DFT results

| crystal | space group | case | functional | remark | surface energy [J/m2] |
|---|---|---|---|---|---|
| CoAsS | Pca21 | (010) surface, 16.5 Å film | hybrid DFT (HSE06) | - | 1.45 |
| BaSr₅O₆(010) slab | C2/m | 5.5 Å thick | hybrid DFT (HSE06) | - | 1.49 |
| Pd5Sn | C2/m | (110) surface, 10.8 Å film | PET-MAD-S 1.6 (machine-learned potential) | - | 1.63 |
| V₄AuAsN₂(11-20) slab | P-6m2 | 7.5 Å thick | hybrid DFT (HSE06) | doubtful: it includes the strain energy of another functional's geometry | 1.64 |
| RuAl₆Si₂(10-10) slab | P-62m | 11.7 Å thick | r2SCAN+SOC | - | 0.80 |
| Y3Ru2Zn | P4/mmm | (110) surface, 7.2 Å film | DFT (LDA) | doubtful: it includes the strain energy of another functional's geometry | 1.73 |
| PdNi₄(001) slab | C2/m | 5.3 Å thick | DFT-PBEsol | - | 2.78 |
| Hf4SbAsP2 | P-6m2 | (11-20) surface, 7.4 Å film | DFT (r2SCAN) | - | 1.69 |
| KGeNO(100) slab | Pca2₁ | 8.6 Å thick | DFT-PBEsol | - | 0.86 |
| TiPtAuCu | I-4m2 | (100) surface, 5.8 Å film | EAM (force field) | - | 1.58 |
| TiRu₅Si₄(110) slab | P4/mmm | 8.3 Å thick | DFT-PBEsol | - | 2.05 |
| Ba₂MgBi₂(110) slab | Cmc2₁ | 4.8 Å thick | hybrid DFT (HSE06) | - | 0.49 |
| MgLaZnIn | F-43m | (110) surface, 5.1 Å film | r2SCAN+SOC | doubtful: it includes the strain energy of another functional's geometry | 0.84 |
| Pt₃Ag₂(0001) slab | R-3m | 11.7 Å thick | EAM (force field) | - | 2.85 |
| Pb₃S₂Se(100) slab | P2₁/m | 14.6 Å thick | DFT (r2SCAN) | - | 0.39 |
| YbZnPb(10-10) slab | P6₃mc | 12.2 Å thick | GAM | doubtful: it includes the strain energy of another functional's geometry | 0.63 |
| Pd3Au4 | Immm | (010) surface, 7.9 Å film | DFT-PBEsol | - | 1.61 |
| Nb2Co3Zn2 | R-3m | (11-20) surface, 10.5 Å film | MACE-MPA-0 (machine-learned potential) | - | 1.87 |
| BaScSi(100) slab | P4/nmm | 11.9 Å thick | DFT (r2SCAN) | - | 0.85 |
| Mg₂Zr₂Ti(110) slab | I4/mmm | 6.4 Å thick | DFT (r2SCAN) | - | 1.47 |
| Ru2CoAl3 | P4/nmm | (100) surface, 6.2 Å film | HISS | doubtful: it includes the strain energy of another functional's geometry | 1.96 |
| FrNaH₂(100) slab | P4/nmm | 4.5 Å thick | hybrid DFT (HSE06) | - | 0.18 |
| YAgSe₂(001) slab | P-42₁m | 4.3 Å thick | HSEsol | doubtful: it includes the strain energy of another functional's geometry | 0.34 |
| CaCu₄Zn₂(101) slab | I4/mmm | 11.7 Å thick | hybrid DFT (HSE06) | doubtful: it includes the strain energy of another functional's geometry | 1.19 |
| Y₃PSb₂(100) slab | I4/mmm | 10.5 Å thick | DFT (r2SCAN) | - | 1.19 |
| Sr2Mn3As2O2 | I4/mmm | (100) surface, 5.8 Å film | DFT-PBEsol | - | 1.25 |
| Ga₅Al₇(100) slab | C2/m | 19.7 Å thick | DFT-PBEsol | - | 0.77 |
| Ti₄IrAu(110) slab | P4/mmm | 4.3 Å thick | DFT-PBEsol | - | 2.16 |
| MgScZn3 | Cmcm | (001) surface, 6.5 Å film | r2SCAN+rVV10 | - | 1.54 |
| Y₆MoSb₂(10-10) slab | P-62m | 21.0 Å thick | PET-MAD-S 1.6 (machine-learned potential) | - | 0.94 |
| Ca₅Ag(101) slab | P4/mmm | 11.0 Å thick | HISS+SOC | doubtful: it includes the strain energy of another functional's geometry | 0.60 |
| Ba3In4Ge2 | C2/m | (010) surface, 4.8 Å film | hybrid DFT (HSE06) | doubtful: it includes the strain energy of another functional's geometry | 0.63 |